DFT results

With r2SCAN, we obtain for Ta₂Ru (C2/m) ([100] axis strained uniaxially by -1.2%) a longest center-to-vertex distance in the Ru coordination polyhedron of 3.294 Å and an average transverse strain of 0.375 %.
With r2SCAN, we obtain for La₄Ru₄AlGa (C2) ((100) plane strained biaxially by -2.4%) a longest center-to-vertex distance in the Ru coordination polyhedron of 3.254 Å and a strain perpendicular to the (100) plane of 3.158 %.
With r2SCAN, we obtain for Ir₆NiRu (Cmmm) ((001) plane strained biaxially by +1.2%) a longest center-to-vertex distance in the Ru coordination polyhedron of 2.727 Å and a strain perpendicular to the (001) plane of -0.693 %.
Calculations on W₄Ru₂CoCu (Amm2) ([001] axis strained uniaxially by -1%) with r2SCAN yield a longest center-to-vertex distance in the Ru coordination polyhedron of 2.757 Å and an average transverse strain of 0.313 %.